Simulation summary

We ran PBE0-D3(BJ) on the gas-phase reaction Zn(OtBu)2 + HF → ZnF(OtBu) + tBuOH (remark: not checked against measurements; the saddle lies below the separated products; the reactants first form a complex; the barrier from the reactants' complex may be much higher) and found that its single-step enthalpy of the transition state relative to separated reactants at 298 K is -54.7 kJ/mol and its single-step activation entropy from isolated reactants at T = 298 K, p = 1 bar is -146 J/(mol K).
When the gas-phase oxidative addition PtCl2(CO) + NH3 → PtH(NH2)Cl2(CO) is calculated with ωB97M-V//ωB97X-D3(BJ) (remark: this method missed its lab check on activation energies), the 298 K activation enthalpy for the singlet channel measured from the separated-reactant asymptote is 45.3 kJ/mol.
We ran CCSD(T)//PBE0-D3(BJ) on the gas-phase reaction SiMe3(NHSiMe3) + HF → SiMe3F + SiMe3(NH2) (remark: not checked against measurements; the barrier from the reactants' complex may be much higher) and found that its single-step enthalpy of the transition state relative to separated reactants at 298 K is 53.6 kJ/mol.
We ran PW6B95-D3(BJ)//ωB97X-D3(BJ) on the gas-phase reaction HfCpCl3 + C6H5OH → Hf(OC6H5)Cl3 + CpH (second reactant: a molecular model of a phenolic hydroxyl; surface modeled: an oxidised carbon mask, or a resist) (remark: not checked against measurements) and found that its 298 K activation enthalpy for the singlet channel measured from the separated-reactant asymptote is 84.2 kJ/mol.
We ran PBE0-D3(BJ) on the gas-phase reaction GaMe2(NHiPr) → GaMe2(NH2) + propene (remark: not checked against measurements) and found that its H_TS − H_reactants at 298 K, single step is 285.0 kJ/mol and its single-step entropy of activation, ΔS‡, at 298 K and 1 bar is 0 J/(mol K).
We ran PBE0-D3(BJ)//ωB97X-D3(BJ) on the gas-phase silylation Ru(Me-amd)2(CO)2 + Si2H6 → Ru(Me-amd)(SiH3)(CO)2 + SiH3N(C(CH3)(NCH3))(CH3) (Me-amd: N,N'-dimethylacetamidinate) (remark: not checked against measurements) and found that its 298 K activation enthalpy for the singlet channel measured from the separated-reactant asymptote is 96.8 kJ/mol.
When the gas-phase ligand substitution of NbBr5 with SiH3N(CH3)2, giving Nb(N(CH3)2)Br4 and releasing SiH3Br is calculated with PBE0-D3(BJ)//ωB97X-D3(BJ) (remark: not checked against measurements), the 298 K activation enthalpy for the singlet channel measured from the separated-reactant asymptote is 22.6 kJ/mol.
We ran ωB97M-V//PBE0-D3(BJ) on the gas-phase reaction AlH2(CH2CHCH2) → AlH + CH3CHCH2 (remark: this method missed its lab check on main-group barriers) and found that its transition-state enthalpy relative to reactants at 298 K, one step is 129.1 kJ/mol.
We ran r²SCAN-D4//PBE0-D3(BJ) on the gas-phase reaction TiI4 + H2 → TiHI3 + HI (remark: not checked against measurements; the saddle lies below the separated products) and found that its single-step enthalpy of the transition state relative to separated reactants at 298 K is 164.4 kJ/mol.
We ran optB88-vdW//PBE0-D3(BJ) on the gas-phase reaction Al(N(CH3)2)2(acac) → Al(CH3C(O)CHC(CH2)O)(N(CH3)2) + HN(CH3)2 (acac: acetylacetonate) (remark: the same calculation in ωB97M-V missed its lab check on main-group barriers; the saddle lies below the separated products) and found that its transition-state enthalpy relative to reactants at 298 K, one step is 109.3 kJ/mol.
We ran CCSD(T)//ωB97X-D3(BJ) on the gas-phase reaction SiH(CH3)3 + HI → SiI(CH3)3 + H2 (remark: the same calculation in ωB97M-V missed its lab check on activation energies; its basis overbinds saddles with such heavy atoms, so the barrier is probably too low) and found that its 298 K activation enthalpy for the singlet channel measured from the separated-reactant asymptote is 126.4 kJ/mol.
We ran ωB97M(2)//ωB97M-V on the gas-phase reaction W(OtBu)5 → W(OH)(OtBu)4 + Me2C=CH2 (remark: not checked against measurements; the functionals disagree widely) and found that its H_TS − H_reactants at 298 K, single step is 168.1 kJ/mol.
When the gas-phase addition reaction of MoOF4 with CH3OH giving Mo(CH3O)(OH)F4 is calculated with r²SCAN-D4//ωB97X-D3(BJ) (ωB97X-V for some structures) (remark: not checked against measurements), the 298 K activation enthalpy for the singlet channel measured from the separated-reactant asymptote is 51.8 kJ/mol.
When the gas-phase protolysis Ir(MeCp)(cod) + HI → Ir(cod)I + MeCpH (MeCpH: 1-methylcyclopentadiene, cod: 1,5-cyclooctadiene) is calculated with PBE0-D3(BJ)//ωB97X-D3(BJ) (remark: the same calculation in ωB97M-V missed its lab check on activation energies; the saddle lies below the separated products), the 298 K activation enthalpy for the singlet channel measured from the separated-reactant asymptote is 48.9 kJ/mol.
When the gas-phase reaction BiH2(iBu) → BiH3 + Me2C=CH2 is calculated with ωB97M(2)//PBE0-D3(BJ) (remark: not checked against measurements; a lower saddle may have been missed), the H_TS − H_reactants at 298 K, single step is 223.9 kJ/mol.
We ran ωB97M(2)//PBE0-D3(BJ) on the gas-phase reaction Ag(OEt) → AgH + MeCHO (remark: not checked against measurements) and found that its H_TS − H_reactants at 298 K, single step is 109.4 kJ/mol.
We ran ωB97M-V//PBE0-D3(BJ) on the gas-phase reaction Al(EtCp)Cl2 → AlHCl2 + cyclo[C(CHCH3)CHCHCHCH] (remark: this method missed its lab check on main-group barriers; a bond opens before this saddle, over an unknown barrier) and found that its transition-state enthalpy relative to reactants at 298 K, one step is 200.5 kJ/mol.
When the gas-phase reaction SiFI3 → SiFI + I2 is calculated with r²SCAN-D4//PBE0-D3(BJ) (remark: the same calculation in ωB97M-V missed its lab check on main-group barriers; the saddle lies below the separated products), the transition-state enthalpy relative to reactants at 298 K, one step is 284.9 kJ/mol.
When the gas-phase reaction Ti(NEtMe)4 + H2 → TiH(NEtMe)3 + HNEtMe is calculated with PBE0-D3(BJ) (remark: not checked against measurements), the single-step enthalpy of the transition state relative to separated reactants at 298 K is 105.4 kJ/mol and the single-step activation entropy from isolated reactants at T = 298 K, p = 1 bar is -143 J/(mol K).
We ran ωB97M-V//ωB97X-D3(BJ) on the gas-phase formation of Ti(SiCl3)I3 and SiCl3I from TiI4 and Si2Cl6 by silylation (remark: not checked against measurements) and found that its 298 K activation enthalpy for the singlet channel measured from the separated-reactant asymptote is 219.4 kJ/mol.
We ran ωB97M-V//ωB97X-D3(BJ) on the gas-phase abstraction Ir(acac)(cod) + H → Ir(CH3C(O)CHC(CH2)O)(cod) + H2 (acac: acetylacetonate, cod: 1,5-cyclooctadiene) (remark: this method missed its lab check on activation energies) and found that its activation enthalpy ΔH‡ at 298 K for the doublet pathway from isolated reactants is 29.4 kJ/mol.
When the gas-phase reaction SiMe4 + HF → SiMe3F + CH4 is calculated with CCSD(T)//PBE0-D3(BJ) (remark: not checked against measurements; the barrier from the reactants' complex may be much higher), the single-step enthalpy of the transition state relative to separated reactants at 298 K is 155.3 kJ/mol.
When gas-phase H2 activation by Ir(acac)(cod) leading to the oxidative addition product IrH2(acac)(cod) (acac: acetylacetonate, cod: 1,5-cyclooctadiene) is calculated with PBE0-D3(BJ)//ωB97X-D3(BJ) (remark: the same calculation in ωB97M-V missed its lab check on activation energies), the 298 K activation enthalpy for the singlet channel measured from the separated-reactant asymptote is 47.7 kJ/mol.
When the gas-phase reaction CH3CH2OH + SiCl(OSiH3)3 → HCl + Si(OSiH3)3(OCH2CH3) (second reactant: a molecular model of a chloride; surface modeled: silica) is calculated with r²SCAN-D4//ωB97X-D3(BJ) (remark: not checked against measurements), the 298 K activation enthalpy for the singlet channel measured from the separated-reactant asymptote is 40.4 kJ/mol.
We ran PBE0-D3(BJ) on the gas-phase reaction Al(NEtMe)3 + H2S → Al(NEtMe)2(SH) + HNEtMe (remark: not checked against measurements; the reactants first form a complex; the barrier from the reactants' complex may be much higher) and found that its single-step enthalpy of the transition state relative to separated reactants at 298 K is -27.2 kJ/mol and its single-step activation entropy from isolated reactants at T = 298 K, p = 1 bar is -157 J/(mol K).
We ran optB88-vdW//PBE0-D3(BJ) on the gas-phase reaction CH3NH2 → CH2NH + H2 (remark: the same calculation in ωB97M-V missed its lab check on main-group barriers) and found that its transition-state enthalpy relative to reactants at 298 K, one step is 396.7 kJ/mol.
We ran ωB97M(2)//PBE0-D3(BJ) on the gas-phase reaction Zr(NHMe)(NMe2)3 → ZrH(NMe2)3 + HN=CH2 (remark: not checked against measurements; the saddle lies below the separated products) and found that its H_TS − H_reactants at 298 K, single step is 172.0 kJ/mol.
When the gas-phase reaction Al(N(CH3)2)F2 → AlHF2 + CH3NCH2 is calculated with r²SCAN-D4//PBE0-D3(BJ) (remark: the same calculation in ωB97M-V missed its lab check on main-group barriers; the saddle lies below the separated products), the transition-state enthalpy relative to reactants at 298 K, one step is 145.2 kJ/mol.
We ran PBE0-D3(BJ)//ωB97X-D3(BJ) on the gas-phase reaction Rh(CH2CHCH2)(CO)2 + HCOOH → Rh(HCOO)(CO)2 + CH3CHCH2 (remark: the same calculation in ωB97M-V missed its lab check on activation energies; part of the path wasn't followed, so the barrier may be higher) and found that its 298 K activation enthalpy for the singlet channel measured from the separated-reactant asymptote is 54.9 kJ/mol.
When the gas-phase reaction InH2(OSiMe3) → InH + SiMe3(OH) is calculated with ωB97M-V//PBE0-D3(BJ) (remark: not checked against measurements), the H_TS − H_reactants at 298 K, single step is 192.4 kJ/mol, the single-step barrier height in Gibbs free energy at 298 K and 1 bar is 190 kJ/mol, the single-step barrier height in Gibbs free energy at 500 K and 1 bar is 188 kJ/mol and the single-step barrier height in Gibbs free energy at 700 K and 1 bar is 187 kJ/mol.
When the gas-phase reaction Rh(EtCp)(C2H4)2 + H2 → RhH(C2H4)2 + EtCpH is calculated with r²SCAN-D4//PBE0-D3(BJ) (remark: not checked against measurements; the saddle lies below the separated products; oxidative addition wasn't searched), the single-step enthalpy of the transition state relative to separated reactants at 298 K is 149.2 kJ/mol.
We ran CCSD(T)//PBE0-D3(BJ) on the gas-phase reaction SiH3(NEtMe) → SiH3(NHMe) + C2H4 (remark: not checked against measurements) and found that its H_TS − H_reactants at 298 K, single step is 286.5 kJ/mol.